Simulation summary

Sc/W co-substituted Pca2₁ Hf0.5Zr0.5O2 (Sc on 12.5% of cation sites, W on 6.25% of cation sites), relaxed lattice parameters and positions (zero stress), one Hf13Zr13Sc4W2O64 SQS, no configurational averaging by r2SCAN+rVV10 → mean Bader charge of Sc 2.14 e, mean Bader charge of Hf 2.73 e, mean Bader charge of Zr 2.68 e, mean Bader charge of W 3.13 e, mean Bader charge of O -1.33 e
Sc-Mo co-doped m-Hf0.5Zr0.5O2 (P21/c), 12.5 cat% Sc and 6.25 cat% Mo, relaxed lattice parameters and positions (zero stress), one Hf13Zr13Sc4Mo2O64 SQS, no configurational averaging by r2SCAN+rVV10 → mean Bader charge of Sc 2.12 e, mean Bader charge of Hf 2.72 e, mean Bader charge of Zr 2.68 e, mean Bader charge of Mo 2.85 e, mean Bader charge of O -1.32 e